Calculated properties

Task: estimate the PBEsol result for monoclinic chromium iron boride CrFeB8 (C2/m).
Answer: D_calc 4.467 g/cm3, mean nearest-neighbour (NN) spacing 1.774 Å, unit cell dimension a 7.067 Å, unit cell dimension b 2.933 Å, lattice parameter c 7.052 Å and β (conventional cell) 98.75 °

Q: What does PET-OMat-S (machine-learned potential) give for rhombohedral tantalum tungsten carbide Ta3W2C5 (R-3m)?
A: The mean atomic volume is 11 Å³/atom.

Task: estimate the WC result for an isolated sheet of Nb2SeTe3 (uniaxially strained by +1.6% along a shortest lattice vector, transverse dimensions unchanged).
Answer: density of states N(E) averaged over approximately E_F ± 0.2 eV 0.876 states/eV per atom

Task: estimate the PET-OMAD-S (machine-learned potential) result for tetragonal In2SbAs (P-4m2) (under biaxial strain of +3% in the (001) plane).
Answer: mean atomic volume 32 Å³/atom

Task: estimate the PBEsol+D3(BJ) result for trigonal In2SeS (P-3m1) (under biaxial strain of +0.5% in the (0001) plane).
Answer: m_e* 0.08 m₀

Q: What does PBE give for trigonal TaSiGe2 (P3m1)?
A: The density of states at the Fermi energy is 0.804 states/eV per atom and the mean Fermi speed is 2.412 10⁵ m/s.

Task: estimate the PBE+D3(BJ) result for orthorhombic Mg-Zn-Cu compound MgZnCu (Imma).
Answer: mean atomic volume 15 Å³/atom

Task: estimate the PBEsol result for monoclinic K2Hg3Si2S8 (C2).
Answer: mean atomic volume 25 Å³/atom

Task: estimate the SevenNet-0+D3(BJ) (machine-learned potential) result for CdZnO2 (P3m1) (+4.5% biaxial strain in the (0001) plane).
Answer: strain energy per atom 22.36 meV/atom and average in-plane stress (σ_xx + σ_yy)/2 (tensile > 0) 5.187 GPa

Task: estimate the PBEsol result for rhombohedral Sr-Cu-Ga compound SrCu2Ga (R-3m) (-0.5% [0001] uniaxial strain).
Answer: density of states N(E) averaged over approximately E_F ± 0.2 eV 0.485 states/eV per atom, mean Fermi speed 6.156 10⁵ m/s, strain energy per atom 0.171 meV/atom and longitudinal stress in uniaxial tension (+) or compression (−) -0.437 GPa

Task: estimate the PBE result for Nb2CrSe4 (C2/m) (+2% uniaxial strain along [100]) (remark: doubtful).
Answer: density of states N(E) averaged over approximately E_F ± 0.2 eV 0.847 states/eV per atom

Task: estimate the HSE06@PBE result for trigonal calcium magnesium arsenide CaMg2As2 (P-3m1) (+1.6% biaxial strain in (0001), no Poisson relaxation).
Answer: theoretical band-gap energy 1.9 eV